Ag$_2$Pt (P-3m1, #164)
functional: DFT (r2SCAN)
density: 13.92 g cm⁻³
decomposition energy ΔE$_d$ (compound minus competing phases): 0 meV per atom
cohesive energy per atom: 3.85 eV atom⁻¹
total DOS at the Fermi energy: 0.35 per eV per atom